[r²SCAN] rhombohedral CoTi3Se6 (R-3): bulk modulus = 60 GPa